Calculations on Ca2SSe [R-3m] (+0.75% biaxial strain in the (0001) plane) with DFT-PBEsol (remark: without LO-TO splitting) yield a highest optical phonon frequency at Γ of 262 cm-1.
With DFT-r2SCAN, we obtain for ordered Sr0.5Ca0.5SnTe2 [#10] a formation energy per atom of -1.1 eV/atom.